DFT results

We ran rev-vdW-DF2 on the band of the antisymmetric C-H stretch of CH3 bonded to N (the higher in wavenumber of 2 such; 5 modes per cell) at the reacting site after the step O-H* + Mo(NMe2)4 → O-Mo(NMe2)3* + HNMe2 on SiO2(101) (α-cristobalite, 4.9 single silanols/nm²) (1.6 nm² cell) (remark: the product may have lower forms) and found that its mean length of the stretching bonds is 1.100 Å. We ran PBEsol on the band of the antisymmetric C-H stretch of CH3 bonded to Ga (4 modes per cell) at the reacting site after the step Ga(CH3)3(g) → Ga(CH3)2* + CH3* (at two bonded surface atoms (bare Si and bare Si)) on H-terminated Si(110) (apart from the reaction site) (1.3 nm² cell) (remark: the product may have lower forms) and found that its mean length of the stretching bonds is 1.103 Å. When the band of the Ga-O stretch of OH bonded to Ga (one mode per cell) at the reacting site before the step O-H* + O-Si(SiCl3)Cl2* → (O)2Si(SiCl3)Cl* + HCl (earlier: Si2Cl6 binds at O-H and loses Cl as HCl; SiCl3 = trichlorosilyl) on amorphous InGaZnO4 with 6.9 OH per nm² (1.2 nm² cell) is calculated with PBEsol (remark: one small patch, and a learned potential made the glass), the mean length of the stretching bonds is 1.827 Å. We ran r2SCAN+rVV10 on the band of the antisymmetric C-H stretch of CH3 bonded to Si (6 modes per cell) at the reacting site before the step O-SiMe3* + TiCl4 → O-TiCl3* + SiMe3Cl (earlier: SiMe3(NMe2) binds at O-H and loses NMe2 as HNMe2) on hydroxylated α-Al2O3(0001), with 15.3 bridging OH per nm² (1.4 nm² cell) and found that its mean length of the stretching bonds is 1.095 Å and its Cartesian force constant between the bond's two atoms (along the bond) is 29.8 eV/Å². When the band of the N-C stretch of CH3 bonded to N (mixed with the C-C stretch of CH3 bonded to C; the lower in wavenumber of 2 such; one mode per cell) at the reacting site before the step N-Hf(NH2)(NEtMe)2* + NH3 → N-Hf(NH2)2(NEtMe)* + HNEtMe (earlier: Hf(NEtMe)4 binds at N-H and loses NEtMe as HNEtMe, then NH3 replaces the grafted group's NEtMe with NH2, releasing HNEtMe) on NH2/NH-terminated β-Si3N4(0001) (6.0 NH2 nm⁻², 6.0 NH nm⁻²) (1.5 nm² cell) is calculated with PBEsol, the mean length of the stretching bonds is 1.445 Å. When the band of the symmetric C-O stretch of O bonded to C and Hf (mixed with the C-C stretch of C bonded to C and two O; one mode per cell) at the reacting site after the step OH* + CF3COOH → O2CCF3* + H2O on hydroxyl-terminated monoclinic HfO2(-111) with 2.3 terminal and 2.3 bridged OH per nm² (1.3 nm² cell) is calculated with rev-vdW-DF2 (remark: the product may have lower forms), the mean length of the stretching bonds is 1.267 Å. We ran r2SCAN+rVV10 on the band of the symmetric Hf-Cl stretch of Cl bonded to Hf (mixed with the Zn-S stretch of SH bonded to Hf and Zn; one mode per cell) at the reacting site after the step S-H* + HfCl4 → S-HfCl3* + HCl on H2S-covered zinc-blende ZnS(110) (one molecule per topmost Zn, degree of dissociation into SH and H equal to 1/3) (1.2 nm² cell) (remark: the product may have lower forms) and found that its mean length of the stretching bonds is 2.356 Å, its Cartesian force constant between the bond's two atoms (along the bond) is 11.0 eV/Å² and its share of the named motion in the band is 72 %. When the band of the symmetric N-H stretch of NH2 bonded to two Mo (2 modes per cell) at the reacting site after the step N2H4 → NH2* + NH2* (N2H4 dissociates at its N-N bond) on bare Mo(110) (1.1 nm² cell) is calculated with rev-vdW-DF2 (remark: the product may have lower forms), the mean length of the stretching bonds is 1.027 Å.